The stacking fault (1,2) on (0001) in SiC (P63mc) (4H polytype, Zhdanov numbers counted towards the Si face, repeated every 48 Å) was studied in HSE06 on r2SCAN geometries, where its calculated band gap of the perfect crystal equals 3.139 eV.
The coherent (111) twin boundary in ZnS (F-43m) (rotation-type twin, compressed by 3% perpendicular to the fault plane, constant-stress enthalpy including the work term, boundary-to-boundary separation 36 Å) was studied in TASK on r2SCAN geometries (remark: not checked against measurements), where its calculated band gap of the perfect crystal equals 3.888 eV.